DFT results

| crystal | symmetry | system | theory | result | experimental value |
|---|---|---|---|---|---|
| FeNbO4 | I41md | - | r2SCAN+U | shear modulus 97 GPa; Young modulus 251 GPa | - |
| K2NaGaP2 | Ibam, no. 72 | - | derived from r2SCAN and from the RPA on formation and cohesion (on r2SCAN's orbitals) | RPA formation energy minus that of the density functional 0.013 eV atom⁻¹ | - |
| V3W3Si2 | Pmm2, no. 25 | - | r2SCAN+rVV10 | calculated density 11.49 g cm⁻³; ΔE vs. competing phases 32 meV atom⁻¹; cohesive energy per atom 6.58 eV atom⁻¹; density of states at the Fermi level 0.36 per eV per atom | - |
| dicobalt germanide | Pnma, no. 62 | - | PBEsol+DMFT at 600 K with a fixed double counting, paramagnetic | DMFT-calculated electronic gap of the paramagnet 0.0 eV; DMFT mass enhancement 1.71; Sommerfeld constant per formula unit calculated within DMFT 20.4 mJ/(mol K²); largest single-axis instantaneous local moment from dynamical mean-field theory 1.45 μ_B; largest screened local moment along one axis from paramagnetic DMFT 0.38 μ_B | Co2Ge (hexagonal, P63/mmc): band gap = 0 eV (metallic, no gap) |
| orthorhombic perovskite ScVO3 | - | u: 8.0, double counting: following, bands: r2scan, kelvin: 600 | r2SCAN+DMFT at 600 K with U = 8 eV | smaller of the magnetic-ion shares of the valence and conduction band edge states in DMFT, taken as 0 when no gap exists or a wide band sets it 84 % | - |
| LiV2N3 | C2/m, no. 12 | - | r2SCAN meta-GGA | V/N 8.3 Å³ per atom | - |
| LuMoO4 | C2/c, no. 15 | - | r2SCAN+U | shear modulus 80 GPa; Young modulus 208 GPa | - |
| PuRhB4 | Pbam, no. 55 | - | r2SCAN meta-GGA | shear modulus 163 GPa; Young modulus 392 GPa | - |
| AlSiCN | P3m1, no. 156 | - | derived from r2SCAN and from diffusion Monte Carlo on cohesion (with LDA's fixed nodes) | cohesive energy per unit volume from diffusion Monte Carlo 0.589 eV/Å³ | - |
| Fe5Cr(PO4)6 | C2/m, no. 12 | double counting: following, bands: pbesol, kelvin: 600 | PBEsol+DMFT at 600 K | proportion of states on the magnetic ions at that gap's poorer edge 0.00 % | - |
| BaCd | Pm-3m, no. 221 | - | r2SCAN meta-GGA | shear modulus 14 GPa; Young modulus 34 GPa | - |
| Na2Pb2Ge2O7 | P-3 | (0001) surface | r2SCAN meta-GGA | ionization potential (IP) 5.13 eV | - |
| Ba2SrTeO6 | R-3, no. 148 | - | derived from diffusion Monte Carlo on cohesion (with LDA's fixed nodes) and from the RPA on formation and cohesion (on r2SCAN's orbitals) | RPA underestimation of the cohesive energy 0.09 eV atom⁻¹ | - |
| CaV3O6 | C2, no. 5 | double counting: fixed, bands: r2scan, kelvin: 600 | r2SCAN+DMFT at 600 K with a fixed double counting, paramagnetic | DMFT-calculated electronic gap of the paramagnet 0.0 eV; largest screened local moment along one axis from paramagnetic DMFT 1.78 μ_B; largest single-axis instantaneous local moment from dynamical mean-field theory 2.08 μ_B | - |
| La5O2NS4 | C2/m, no. 12 | - | HSE06, with r2SCAN's spin-orbit correction | calculated bandgap of the PV cell absorber 2.29 eV | - |
| Ti3NiC | Cmcm, no. 63 | - | r2SCAN meta-GGA | formation energy -0.60 eV atom⁻¹ | - |